Q: What does ωB97X-D3(BJ) give for the reactant complex of the gas-phase protolysis Sc(MeCp)3 + CH3OH → Sc(CH3O)(MeCp)2 + MeCpH (singlet; MeCpH: 1-methylcyclopentadiene)?
A: The Sc-C distance (bond that the reaction breaks) is 2.45 Å, the Sc-C Mayer bond order (bond that the reaction breaks) is 0.79, the H-O distance (bond that the reaction breaks) is 1.00 Å, the H-O Mayer bond order (bond that the reaction breaks) is 0.79, the Sc-O distance (bond that the reaction forms) is 2.21 Å and the Sc-O Mayer bond order (bond that the reaction forms) is 0.40.

Task: estimate the ωB97X-D3(BJ) result for the product complex of the gas-phase protolysis ScCp3 + CH3OH → Sc(CH3O)Cp2 + CpH (singlet spin state).
Answer: Sc-C distance (bond that the reaction breaks) 2.94 Å, Sc-C Mayer bond order (bond that the reaction breaks) 0.25, H-O distance (bond that the reaction breaks) 2.64 Å, H-O Mayer bond order (bond that the reaction breaks) 0.00, Sc-O distance (bond that the reaction forms) 1.91 Å and Sc-O Mayer bond order (bond that the reaction forms) 0.89